{"compound": "hexagonal SnAu", "space_group": "P6₃/mmc", "method": "PBE", "remark": "doubtful", "mean Fermi velocity [10⁵ m/s]": 7.869}
{"compound": "MoSiC2", "space_group": "P3m1", "system": "+0.8% biaxial strain in the (0001) plane", "method": "PBEsol", "mean Fermi velocity [10⁵ m/s]": 3.532}
{"compound": "orthorhombic TaNbAsP", "space_group": "Imm2", "system": "at 2.5 GPa", "method": "PBE", "remark": "doubtful", "mean Fermi velocity [10⁵ m/s]": 3.254}
{"compound": "cubic PdPt₃", "space_group": "Pm3̄m", "method": "r²SCAN", "remark": "doubtful", "mean Fermi velocity [10⁵ m/s]": 2.893}
{"compound": "EuGe2", "space_group": "P6/mmm", "method": "LDA", "mean Fermi velocity [10⁵ m/s]": 3.227, "largest spin moment on one atom [μB]": 6.492}
{"compound": "trigonal AuAg₂Sb", "space_group": "P3m1", "method": "r²SCAN", "remark": "doubtful", "mean Fermi velocity [10⁵ m/s]": 10.28}
{"compound": "cubic AuAl₃", "space_group": "Fm3̄m", "system": "on the lattice of AuGa3", "method": "PBE", "mean Fermi velocity [10⁵ m/s]": 10.51}
{"compound": "rhombohedral La₂NP", "space_group": "R3̄m", "system": "-4.5% biaxial strain in the (0001) plane, other dimensions held", "method": "PBEsol", "mean Fermi velocity [10⁵ m/s]": 3.503}